At the r2SCAN level, LaIr2Zn2 (P4/mmm) shows an average Bader volume per La atom of 20.3 Å³, an average Bader volume per Ir atom of 22.9 Å³ and an average Bader volume per Zn atom of 14.2 Å³.

According to r2SCAN, FeCo3P4 (Pm) has an average Bader volume per Fe atom of 9.1 Å³, an average Bader volume per Co atom of 9.4 Å³ and an average Bader volume per P atom of 13.1 Å³.